Computed values

Task: estimate the r2SCAN+rVV10 result for Si3Te4 [R-3m].
Answer: volume 25.6 Å³/atom